Computed values

r2SCAN+rVV10 gives single gallium adatom on suspended monolayer ZrS2 (1T polytype) without defects (remark: not checked against measurements; may not be converged) a permeation barrier across the sheet, referenced to the landing site of 4.33 eV. rev-vdW-DF2 gives SiH3SiH2 adsorbed on Si-terminated TiSi(210) (axes b < c < a) a minimum Si-Si bond length between adsorbate and surface of 2.33 angstrom, a nearest-neighbour Si_ads–Ti_surf distance of 2.57 angstrom, a nearest-neighbour H_ads–Ti_surf distance of 1.89 angstrom, a max. Si-H bond length (adsorbate) of 1.62 angstrom and a Si–Si bond distance in the adsorbate of 2.64 angstrom. r2SCAN+rVV10 predicts that the reaction O-SiH3* + N2O → O-SiH2(OH)* + N2 (oxidant's insertion; following O-H* + SiH3(NiPr2) → O-SiH3* + HNiPr2; the grafted Si is bonded to one O of the surface) on α-cristobalite SiO2(101) terminated by 4.9 non-geminal single silanol groups per nm² (1.63 nm² cell) has a length of the newly formed Si-O bond in the product of 1.67 angstrom and a length of the newly formed H-O bond in the product of 0.96 angstrom. r²SCAN gives a Ga atom (bonded to 4 O; 3.19 Å from the defect) at interstitial H (charge +1; as a hydroxyl; nearest metals Ga at 2.4 Å, Ga at 2.4 Å, Ga at 2.7 Å, Ga at 2.8 Å and Ga at 3.2 Å) in amorphous 1:2:1 indium-gallium-zinc oxide (remark: not checked against measurements; a learned potential made the glass; includes a lasting rearrangement of the glass; without the cell's charged background, about 0.2 eV higher per unit of positive charge; with the core hole its sign may differ) an initial-state gallium 1s core-electron binding energy minus its mean value in the film without defects of -0.23 eV and an initial-state Ga 1s core-level binding energy shift relative to the same atom in the defect-free structure of -0.08 eV. transition-state theory on rev-vdW-DF2//r2SCAN+rVV10 gives Co(CO)3(NO) adsorbed on clean (111) surface of copper (0.88 nm² cell) (remark: this method missed its lab check on desorption) a log10 of the first-order rate constant for molecular desorption in s⁻¹ at 150 °C of 12.9. optB88-vdW//rev-vdW-DF2 gives the surface reaction CH3NC_ads → CH2NC_ads + H_ads on RhAl(110), Al/Rh termination (remark: not checked against measurements) a reaction energy at infinite separation of the adsorbed species of 0.71 eV. HSE06 on r2SCAN geometries predicts that an O atom (bonded to 2 In and 1 Ga; 3.75 Å from the defect) at interstitial H (charge +1; as a hydroxyl; nearest metals Zn at 2.4 Å, Zn at 2.4 Å, In at 2.5 Å, Ga at 2.6 Å and Ga at 2.9 Å) in a-InGaZnO4 cooled at a rate of 3 × 10¹² K/s (remark: such values missed their lab check; a learned potential made the glass; includes a lasting rearrangement of the glass; the sign means little, as η is near 1) has a ¹⁷O quadrupolar coupling constant C_Q of -3.81 MHz. PBE0-D3(BJ)//ωB97X-D3(BJ) gives Pd⁻ formation from gaseous Pd(PF3) by electron attachment with loss of neutral PF3 (remark: not checked against measurements) a thermochemical reaction threshold ΔE(0 K) of 1.47 eV. optB88-vdW//rev-vdW-DF2 predicts that the elementary step CO* -> C* + O* on the Ir(211) surface (remark: not checked against measurements) has a reaction energy at infinite separation of the adsorbed species of 0.83 eV. r2SCAN+rVV10//rev-vdW-DF2 predicts that an adsorbed layer of CH3O on Si-terminated C54-TiSi2(111) (1.36 nm² cell) (remark: not checked against measurements; the surface itself rearranges; lies above a mixture of thinner and denser layers in rev-vdW-DF2) has an average formation energy per adsorbate at a coverage of 4.4 nm⁻², relative to gas-phase CH4, H2O and H2 of 0.09 eV. ωB97M-V//ωB97X-D3(BJ) gives the reaction Sn(SiH3)4⁺(g) → Sn(SiH3)3⁺(g) + SiH3(g) (remark: not checked against measurements) a D(0 K) of 1.14 eV. DFT-LDA gives a bilayer van der Waals heterostructure of PtS2 on GaS in the antiparallel AbbA CbA configuration (sites lettered from the bottom, anions in capitals, strained to a common lattice) (remark: not checked against measurements) a VBM relative to the vacuum level above of -6.069 eV and an energy of the conduction band bottom with the top-side vacuum level set to zero of -4.722 eV. r2SCAN-D4/SMD//B3LYP-D4 predicts that Si–O bond cleavage in Si(OH)3-OSiH3 (a cluster model of SiO2) by HF2⁻ in aqueous solution (2 further explicit waters, etchant at 1 mol/L, associative path) (remark: this method missed its lab check) has a largest free energy barrier at 25 °C measured from the reactants or any preceding minimum of 46.7 kJ/mol and a common logarithm of the transition-state theory (TST) rate per bond per second in 1 molar etchant at 25 °C of 4.6. HSE06 on r2SCAN geometries gives an O atom (bonded to 2 In and 1 Zn at 1.96 to 2.23 Å) in amorphous In-Ga-Zn oxide (In:Ga:Zn = 3:1:1) (defect-free, quenched sample 3) (remark: such values missed their lab check; a learned potential made the glass; the sign means little, as η is near 1) a ¹⁷O quadrupolar coupling constant C_Q of -5.32 MHz. r²SCAN predicts that oxygen atom at a regular site near the amorphous SiO2/amorphous InGaZnO4 interface, structural model 2 (0.4 Å into the amorphous SiO2 from interface 1, total charge +1, reaction: O-H → H on another O, sought towards the channel's middle) (remark: one path at one site in one model; only H's modes are counted; not checked against measurements) has a zero-point energy of the transition state minus that of the reactant state, with hydrogen of -0.143 eV, a zero-point vibrational energy (ZPVE) correction to the forward barrier height, deuterium case of -0.101 eV, a ZPVE correction to the reverse reaction barrier with H of -0.144 eV, a zero-point vibrational energy correction to the reverse activation barrier, deuterium isotope of -0.102 eV, a zero-point vibrational energy (ZPVE) correction to the energy of reaction, with H of 0.001 eV and a ΔZPE of reaction for D of 0.001 eV. rev-vdW-DF2 gives the reaction MoH(Cp)* → Mo(Cp)* + H* on Mo(111) (remark: this method missed its lab check) an E_TS − E_IS, with the adsorbed reactant as initial state of 0.13 eV. LAK on r2SCAN geometries gives a Zn atom (bonded to 4 O; 3.40 Å from the defect) at an O vacancy (charge 0; the missing O was bonded to 2 Ga and 1 Zn; nearest metals Ga at 1.6 Å, Ga at 1.6 Å, Zn at 2.9 Å, Zn at 3.4 Å and Zn at 3.4 Å) in amorphous gallium-zinc oxide (1:2 Ga:Zn) (remark: such values missed their lab check; a learned potential made the glass; includes a lasting rearrangement of the glass) a ⁶⁷Zn quadrupole coupling constant (C_Q) of -40.1 MHz. r2SCAN-D4/SMD//B3LYP-D4 with no outer waters predicts that the aqueous conversion of [Ag(HSO4)(H2O)3] (roughly tetrahedral, singlet, ligand bound by 1 sulfuryl O, protonated at sulfuryl O) to [Ag(HSO4)(H2O)2] (T-shaped, singlet, ligand bound by 1 sulfuryl O, protonated at sulfuryl O) (balanced by liquid water; ligand, in any protonation state: sulfate) (remark: not checked against measurements) has a standard Gibbs energy difference (products − reactants) at 25 °C of 3.0 kJ/mol. PW6B95-D3(BJ) on a saddle from the learned potential OrbMol-v2 predicts that the gas-phase ligand exchange WH2Cp2 + AlCl3 → WH2CpCl + AlCpCl2 (remark: not checked against measurements; DFT didn't confirm this saddle) has an electronic energy of the transition state for step 2 of 2 on the singlet pathway relative to the separated reactants of 95.0 kJ/mol. rev-vdW-DF2 predicts that Si2H6 on unpassivated, bare W(110) (coverage 0.88 per nm², intact) (remark: partly dissociated, with a bond stretched by over 18%; at best metastable, as a reacted form is lower in r2SCAN+rVV10) has a shortest interfacial Si-W bond, adsorbate Si to substrate W of 2.49 angstrom. r2SCAN-D4/SMD//B3LYP-D4 predicts that the aqueous-phase reaction with reactants H3PO4 + Ge(OH)3(OGeF(OH)2) and products P(O)(OH)2(OGeF(OH)2) + Ge(OH)4 (undissociated molecules at 1 mol/L in pure water, no explicit solvent) (remark: checked against only a few measurements) has a Gibbs free energy change for the reaction at 25 °C of 2.9 kJ/mol. r2SCAN-D4/SMD//B3LYP-D4 with 12 explicit outer waters gives the binding of C6H4O2²⁻ to [Ni(C6H4O2)(H2O)4] in water to give [Ni(C6H4O2)2(H2O)2]²⁻ and 2 H2O (ligand, in any protonation state: catecholate) (remark: the same calculation in ωB97M-V/SMD missed its lab check; the method's mean absolute error on like measurements is 1.9 log units) a log₁₀ K_bind (25 °C) of 7.4. r2SCAN+rVV10 predicts that the Mo/o-Hf0.5Zr0.5O2/Mo stack in short circuit ((001)-oriented Pca2_1 film, (110)-oriented metal) (8 cation planes thick, ordered alloy, bcc Mo strained to fit the film, abrupt single-domain model, polarization counted from cubic fluorite, with Nb in place of all the outermost cations and 1/2 O added for each outermost cation at its top interface, polarized toward the top interface, at the interface that the polarization points toward) (remark: not checked against measurements) has a surface density of contacts between the film's O and the electrode's Mo of 17.7 per nm², a length of the shortest contact between oxygen in the film and molybdenum in the electrode of 2.09 angstrom, an average O(film)–Mo(electrode) contact distance of 2.19 angstrom, a surface density of contacts between the film's Nb and the electrode's Mo of 29.0 per nm², a length of the shortest contact between niobium in the film and molybdenum in the electrode of 2.70 angstrom and an average Nb(film)–Mo(electrode) contact distance of 3.21 angstrom. RPBE//r2SCAN+rVV10 predicts that the reaction SiH3* + H* → SiH2* + H2(g) (elimination from an adsorbed fragment; the group's H leaves with the other site's H) at two bonded surface atoms (Si-SiH3 and Si-H) on otherwise H-covered Si(110) (1.25 nm² cell) (remark: not checked against measurements; the path's product lies well above the lowest) has a reverse barrier from the adsorbed products of 0.27 eV. r2SCAN+rVV10 gives one iridium atom on an unsupported 1H-WSe2 monolayer with a pair of selenium vacancies stacked directly above one another in the two faces (remark: not checked against measurements; leaving the opening costs more) a permeation barrier across the sheet, referenced to the landing site of 0.69 eV. PBE0-D3(BJ)//ωB97X-D3(BJ) predicts that the gas-phase dissociative ionization e⁻ + SnH3Me → SnH2Me⁺ + H + 2 e⁻ (remark: not checked against measurements) has a thermochemical reaction threshold ΔE(0 K) of 10.22 eV. r2SCAN-D4/SMD//B3LYP-D4 gives Ge–Si bond cleavage in Ge(SiH3)2(OH)-SiH3 (a cluster model of SiGe) by HF2⁻ in aqueous solution (3 further explicit waters, etchant at 1 mol/L, direct path with no adduct) (remark: this method missed its lab check; the change with temperature is unreliable; a structure keeps a stray imaginary mode; ωB97M-V's barriers for Ge and SiGe are far above those from measured etch rates) a common logarithm of the transition-state theory (TST) rate per bond per second in 1 molar etchant at 80 °C of -9.8. r2SCAN+rVV10//rev-vdW-DF2 gives the reaction Rh(acac)(CO)2* → Rh(acac)(CO)* + CO* on Rh(111) precovered with 10.2 O per nm² (1.57 nm² cell, acac: acetylacetonate) (remark: the same calculation in rev-vdW-DF2 missed its lab check on clean surfaces' barriers; DFT didn't follow the whole path; the slab's lower magnetic state isn't used) an E_TS − E_IS, with the adsorbed reactant as initial state of 0.17 eV. B2GP-PLYP-D3(BJ)//ωB97X-D3(BJ) gives gaseous AlCl2(NCO) (name: dichloro(isocyanato)aluminium) (remark: not checked against measurements) a first vertical ionization energy of 11.57 eV, an ionization energy (adiabatic) of 11.11 eV, an adiabatic electron affinity of 1.37 eV and a vertical electron detachment energy of the anion of 2.69 eV. scalar-relativistic r2SCAN gives an isolated Ta⁰–Os⁰ atom pair (lowest electronic state found, relative to the separate atoms) (remark: not checked against measurements; lacks spin-orbit coupling, which matters here) an E_int at R = 1.8 Å of -3.652 eV and an E_int at R = 2 Å of -5.624 eV. HSE gives a Si atom (bonded to 3 O at 1.60 to 1.65 Å and 1 Si at 2.58 Å; 1.4 Å from the defect's centre; 3.3 Å into the amorphous SiO2 from the interface) at an O vacancy (charge 0; 3.1 Å into the amorphous SiO2 from the interface) in a stack of a-HfO2-coated a-SiO2 (remark: one small model of the interface) a ground-state intrinsic atomic orbital (IAO) charge on the silicon atom of 1.47 e. HSE06 + transition-state theory with a kT/h prefactor gives an O vacancy near the interface of amorphous HfO2 on amorphous In3GaZn2O8 (0.1 Å into the amorphous HfO2 from interface 1, total charge +2, reaction: H in the O vacancy + H on a nearby anion → the vacancy + H2) (remark: one path at one site in one model; the products have a lower arrangement; not checked against measurements) a log10(k_rev/s⁻¹) with zero-point energy correction at 125 °C of 10.0 and a log10(k_rev/s⁻¹) with zero-point energy correction at 400 °C of 11.4.